Task: estimate the rev-vdW-DF2 result for the band of the Si-H stretch of SiH bonded to three Si (one mode per cell) at the reacting site after the step Si-H* + SiMe3Cl → Si-SiMe3* + HCl on 2×1-reconstructed (100) face of silicon with one hydrogen atom chemisorbed on every dimer atom (simulation cell of 1.2 nm²) (remark: not checked against measurements; the product may have lower forms).
Answer: per-cell infrared absorption intensity for light polarized normal to the surface 12 km/mol